Computed values

tetragonal YCu2Sn2 (No. 129), -1% biaxial strain in the (001) plane by r²SCAN -> mean atomic volume 20.0 Å³ per atom
tetragonal Ce2CuO4 (No. 139) by GGA-PBEsol -> mean atomic volume 12.9 Å³ per atom
tetragonal Sc4FeAl3 (No. 123) by OFR2 -> mean atomic volume 17.9 Å³ per atom
rhombohedral YRu2NiGa4 (No. 166) by r²SCAN -> mean atomic volume 15.8 Å³ per atom